When a C atom (bonded to H and 2 C, and to Cu of the surface; one of 2 alike) of intact adsorbed benzaldehyde on clean (111) surface of copper (θ = 1.14 nm⁻²) is calculated with r2SCAN+rVV10, the bonded C–H distance is 1.08 Å, the min. C-C bond distance is 1.40 Å, the d_max(C–C) is 1.42 Å, the C(adsorbate)-Cu(surface) bond distance is 2.28 Å and the z − z(top heavy atom of the adsorbate-free surface) is 2.3 Å.